DFT results

Q: What does rev-vdW-DF2 give for SnGeO2 (P4/nmm) (biaxially strained by +4.5% in the (001) plane)?
A: The (001) out-of-plane strain is -2.745 %.

Q: What does PBEsol give for GeSi13 (R3)?
A: The second-order elastic constant C13 is 43.48 GPa, the second-order elastic constant C33 is 189.3 GPa, the second-order elastic constant C44 is 55.30 GPa, the VRH Poisson's ratio is 0.229, the HV (empirical estimate) is 9.191 GPa and the isotropic aggregate VP is 8.213 km/s.